Calculated properties

| Formula | System | Theory | Remark | Mean absolute ⁷¹Ga quadrupolar coupling constant C_Q over 6 sites where that atom is Ga [MHz] | Minimum absolute ⁷¹Ga quadrupolar coupling constant C_Q among 6 sites where that atom is Ga [MHz] | Absolute ⁷¹Ga C_Q (highest of 6 sites where that metal is Ga) [MHz] | Standard deviation (1σ) of the magnitude of the ⁷¹Ga quadrupolar coupling constant C_Q over 6 sites where that atom is Ga [MHz] |
|---|---|---|---|---|---|---|---|
| a-InGaZnO4 obtained at a quenching rate of 3 K ps⁻¹ | nearest metal to an H on metal at an O vacancy holding one H (charge -1; with two electrons trapped on metals) | HSE06 on r²SCAN geometries | such values missed their lab check; a learned potential made the glass; most sites may ionize in a larger cell; some sites include a lasting rearrangement of the glass; most sites are probably less stable than at charge +1 | 22.6 | 12.5 | 31.4 | 6.9 |